a free-standing (101) film of 5 cation layers cut from tetragonal (P42/nmc) Hf0.5Zr0.5O2, indexed on a 3.6 × 3.6 × 5.2 Å cell, Hf and Zr in alternate planes, with 3 HCl taken up on each face per 45 Å² cell | r2SCAN on r2SCAN+rVV10 geometries (remark: not checked against measurements; it may have no barrier to the lower form; sensitive to the arrangement of H; only metastable) | magnitude of the vacuum-level step across the film 0.23 eV